Simulation summary

Task: estimate the r2SCAN ΔSCF on r2SCAN+rVV10 geometries result for a surface Ni atom (bonded to 4 Si, and to Br of the adsorbate; 0.2 Å above the adsorbate-free surface's top heavy atom) beside reacted SiBr4 (split into Br3Si (on Ni and Si) and Br (on Si)) on clean NiSi(010) slab (Miller indices referred to the Pnma cell with b shortest) (adsorbed at a surface density of 0.89 × 10¹⁴ per cm²) (remark: its lab check passed, but had no case like this; the thin slab distorts; the surface is metastable, as it has a lower form; other products may be lower).
Answer: XPS chemical shift of Ni 2p3/2 from the substrate component -0.85 eV, ΔBE_initial(Ni 2p3/2) vs. substrate peak -0.86 eV and Ni 2p3/2 core-level shift from the substrate line (final-state part only) 0.01 eV